DFT results

Crystal	Symmetry	Method	Result
Ir₂Ti₃Zr₃	No. 155	r2SCAN meta-GGA	theoretical density 9.367 g/cm³; average nearest-neighbour interatomic distance 2.655 Å; lattice parameter a 7.509 Å; lattice constant c 8.731 Å; average bond length from Ti to its 14 closest atoms 3.028 Å; average bond length from Zr to its 14 closest atoms 3.045 Å
HgZn₇Se₂Te₄S₂	No. 1	DFT (PBEsol)	theoretical density 5.771 g/cm³; average nearest-neighbour interatomic distance 2.453 Å; lattice parameter a 7.931 Å; lattice parameter b 7.935 Å; lattice constant c 8.245 Å; average bond length from Zn to its 4 closest atoms 2.519 Å